Computed values

Q: What does r²SCAN give for the (100) facet of BeCd3S4 (beryllium cadmium sulfide) (I-42m, tetragonal) (11.2 Å film)?
A: The surface energy is 1.1 J/m².